Computed values

Calculations on a neutral missing N atom (site 2 of 3) in Ga₄N₃As [No. 31] (32-atom cell) with GGA-PBEsol yield a density of states within about 0.4 eV of the Fermi level of 0.175 states/eV per atom.

Calculations on a substitutional Zn impurity at the As site in BaRh₂SnAs [No. 107] (1 in 5) with BEEF-vdW yield a density of states within about 0.4 eV of the Fermi level of 0.461 states/eV per atom.

Calculations on Pt₃Au₂Cu₂ [No. 2] with HISS yield a density of states within about 0.4 eV of the Fermi level of 0.346 states/eV per atom.

Calculations on a sheet of ZrV2Te6 with r2SCAN+D3(BJ)-ATM yield a density of states within about 0.4 eV of the Fermi level of 0.519 states/eV per atom, a spin polarisation near the Fermi level of 52.18 % and a largest spin moment on one atom of 1.802 μB.

Calculations on a neutral F self-interstitial in Rb₂NaRuF₆ [No. 225] (30-atom cell) with LDA yield a density of states within about 0.4 eV of the Fermi level of 0.375 states/eV per atom, a spin polarisation near the Fermi level of -60.41 %, a net spin moment of the cell of 2.014 μB and a largest spin moment on one atom of 0.793 μB.

With GGA-PBEsol, we obtain for Pd₅Au [No. 123] a density of states within about 0.4 eV of the Fermi level of 1.473 states/eV per atom.

Calculations on a substitutional Ag impurity at the In site in MgLa₃Pt₂AuIn₂ [No. 38] (1 in 8) with r²SCAN yield a density of states within about 0.4 eV of the Fermi level of 0.605 states/eV per atom.

Calculations on a substitutional Cu impurity at the Si site in PtGaSi [No. 216] (1 in 8) with LDA yield a density of states within about 0.4 eV of the Fermi level of 0.392 states/eV per atom.